DFT results

Formula, Symmetry, System, Method, Remark, Result
BaSb2O6, P-31m, -, GLLB-SC, doubtful, direction-averaged hole mass m_h (harmonic mean) 2.164 m0
TiSiC₂, #160, -, PBE, -, direction-averaged hole mass m_h (harmonic mean) 1.437 m0
ilmenite-type MgGeO₃, -, at 4 GPa, PBEsol, -, direction-averaged hole mass m_h (harmonic mean) 1.957 m0; isotropic shear modulus μ (Hill approximation) 105.5 GPa; modulus of elasticity (Hill average) 268.2 GPa; single-crystal elastic constant C11 380.3 GPa; single-crystal elastic constant C12 152.9 GPa
RbLuTe₂, #166, -, PBEsol, -, direction-averaged hole mass m_h (harmonic mean) 0.284 m0; isotropic shear modulus μ (Hill approximation) 18.84 GPa; modulus of elasticity (Hill average) 46.99 GPa; single-crystal elastic constant C11 57.61 GPa; single-crystal elastic constant C12 15.53 GPa